tetragonal Fr<sub>4</sub>HfTe<sub>4</sub>(110) surface [I-42m], thickness t = 10.9 Å by MS0 => IP 4.0 eV
rhombohedral VCo<sub>2</sub>Si<sub>3</sub>(11-20) surface [R3m], thickness t = 3.7 Å by DFT (LDA) => work function φ 4.8 eV